Calculated properties

MgCdZn3Te5, (010) film, about 9 Å thick (on the ordered crystal's own axes), with Se for the outermost Te / HISS / CBM depth below vacuum 3.41 eV
NiPdK<sub>2</sub>H<sub>6</sub> (space group P-3m1), (11-20) slab, 8.4 Å slab / r2SCAN / slab thickness between the outermost nuclei 7.456 Å / shortest interatomic distance 1.558 Å
ZnSr<sub>2</sub>O<sub>3</sub> (space group Immm), neutral O-site vacancy (next to 2 Zn), 30-atom supercell, referenced to the pure elements / SevenNet-0 (machine-learned potential) / E<sub>f</sub> 3.54 eV
Zn<sub>4</sub>Sr<sub>2</sub>GeSi<sub>3</sub> (space group P-4m2), Al-on-Si substitution (4-fold site), 1 out of 12 / PBEsol (remark: doubtful) / density of states within about 0.4 eV of the Fermi energy 0.193 states/eV per atom
GaAlSb2 (space group Pmn21), (100) surface, 17.3 Å film / HSE06 / ionization energy 5.01 eV
Ni<sub>5</sub>Co (space group P2/m), (001) slab, 6.0 Å slab / r2SCAN / density of states within about 0.2 eV of the Fermi energy 0.995 states/eV per atom / DOS spin polarization near E<sub>F</sub> -69.76 % / largest atomic spin magnetic moment 1.921 Bohr magnetons
NiCo<sub>5</sub>Fe<sub>6</sub> (space group P-3m1), (10-10) slab, 10.3 Å slab / r2SCAN / theoretical E<sub>gap</sub> 0.00 eV
Ni<sub>7</sub>Pd<sub>3</sub> (space group C2/m), (100) slab, 6.4 Å slab / HSE06 (remark: doubtful) / work function Φ 4.15 eV
CdLiPSe<sub>4</sub> (space group I-4), (100) slab, 12.4 Å slab / PBEsol / theoretical E<sub>gap</sub> 1.83 eV
Cd<sub>4</sub>MgSeTe<sub>4</sub> (space group Cm), (010) slab, 6.8 Å slab / PBEsol / CBM depth below vacuum 3.76 eV
In<sub>5</sub>AgY (space group P4/mmm), Al-on-In substitution (12-fold site), 10% Al substitution / HSE06 / density of states within about 0.4 eV of the Fermi energy 0.343 states/eV per atom
ordered Cd<sub>0.125</sub>Zn<sub>0.875</sub>O (space group P3m1), neutral Zn-site vacancy (site 6 of 7), supercell size: 64 atoms / PBEsol (remark: doubtful: the moment doesn't fit the electron count, so bands are partly filled on this k-mesh) / net μ<sub>spin</sub> per cell 1.374 Bohr magnetons / largest atomic spin magnetic moment 0.288 Bohr magnetons
IrRh4 (space group R-3m), (10-11) surface, 4.6 Å film / PBEsol / density of states within about 0.2 eV of the Fermi energy 1.825 states/eV per atom
AgS<sub>2</sub> (space group Pa-3), (001) slab, 6.1 Å slab / r2SCAN / work function Φ 5.37 eV
Sn<sub>2</sub>ZnBa (space group Cmcm) / HSE12s / theoretical E<sub>gap</sub> 0.00 eV
Ag<sub>7</sub>Pt<sub>3</sub>, (110)-oriented film, slab thickness ca. 9 Å, Miller indices {111} in the underlying cubic lattice, Hg substitution at the outermost Ag positions / HSE06 / work function Φ 4.60 eV
GaCoSc<sub>2</sub>, (110)-oriented film, approximately 9 Å thick, with Ru on the outermost Ga sites / HSE06 / theoretical E<sub>gap</sub> 0.00 eV
yuanjiangite (SnAu), Y-on-Sn substitution, 6.25% Y substitution / PBEsol / density of states within about 0.4 eV of the Fermi energy 0.357 states/eV per atom
CaF2 (space group Fm-3m), (311) surface, 11.5 Å film / HSE06 / ionization energy 8.76 eV [experiment: CaF2 (Fm-3m): ionisation energy = 11.96 eV (printed as work function, counted from valence band top)]
Na2ReI6 (space group P-31m) / LDA (remark: not the ground state; doubtful) / hole conductivity effective mass (directional harmonic mean) 1.286 m₀
TiSiSb, (100)-oriented film, with a thickness of about 9 Å, orientation given in the ordered crystal's own axes / PBEsol / cell parameter a 3.598 Å / cell length b 8.106 Å / avg. NN distance r<sub>NN</sub> 2.638 Å / out-of-plane distance between the outermost atoms 7.423 Å
Ga<sub>3</sub>Nb<sub>4</sub>Ta (space group I4/mcm), (101) slab, 9.1 Å slab / HSE06 / work function Φ 4.15 eV
CuClI (space group C2/m) / rev-vdW-DF2 / heat of formation -0.54 eV atom⁻¹
wolframite-type FeMoO4 (space group P2/c), (001) surface, 4.9 Å film / PBEsol / E<sub>surf</sub> 0.76 J m-2
GaRbPH (space group P3m1) / PET-MAD-S 1.6 (machine-learned potential) (remark: without LO-TO splitting) / highest Γ-point phonon frequency 1633 cm-1
TiVGe (space group Pnma), (100) surface, 6.6 Å film / PBEsol / DOS spin polarization near E<sub>F</sub> 8.44 % / largest atomic spin magnetic moment 1.522 Bohr magnetons
GaCuPdY<sub>3</sub>Mg<sub>3</sub> (space group P3) / HSE12s / density of states within about 0.4 eV of the Fermi energy 0.622 states/eV per atom
GaYGe (space group P3m1), (11-20) slab, 6.2 Å slab / LDA (remark: doubtful: the cell's symmetry or starting geometry may have kept it from a lower structure) / work function Φ 4.34 eV
ZrHf<sub>2</sub>SiC<sub>4</sub> (space group P3m1), (11-20) slab, 3.5 Å slab / HSE12s / theoretical E<sub>gap</sub> 1.47 eV
ZrCo<sub>2</sub>Si<sub>2</sub> (space group I4/mmm), Sc-on-Co substitution, 1 out of 10 / TM (remark: doubtful: it includes the strain energy of another functional's geometry) / substitution energy E<sub>sub</sub> 2.24 eV
FeCo5Pt4 (space group Amm2) / BEEF-vdW / net spin moment 1.31 Bohr magnetons per atom
Sc<sub>3</sub>Ba<sub>4</sub>O<sub>10</sub> (space group I4/mmm), neutral Ba-site vacancy (9-fold site), supercell size: 34 atoms / r2SCAN / mean outward relaxation of the nearest neighbours around the defect 0.057 Å / maximum host-atom displacement 0.121 Å